compound	space group	system	theory	remark	result
VNbCSn(11-20) surface	P-6m2, no. 187	4.7 Å film	HSE06	-	density of electronic states g(E) within roughly 0.2 eV on either side of the Fermi level 0.319 states/eV per atom
Y2Co4Si3P	P4mm	neutral H interstitial, 40-atom cell	LDA	doubtful: the average over energy may be far from the value at the Fermi level itself, and can even change the other way	electron spin polarization in an energy window around E_F 6.01 %
Ba2TaAs3	Cmcm, no. 63	-	PBEsol	-	density of electronic states g(E) within roughly 0.4 eV on either side of the Fermi level 0.266 states/eV per atom
Cu2ZnSnS4	I-42m, no. 121	substitutional Pt impurity at the Cu site (Pt_Cu), 1 in 10	HSE06	-	computed widest band gap in the vicinity of the Fermi level 0.619 eV; computed ε(lowest unoccupied) − ε(highest occupied) 0.000 eV